GeSi₄C₇ (#174)
functional: HSE06@PBE
calculated VBM–CBM gap: 0.79 eV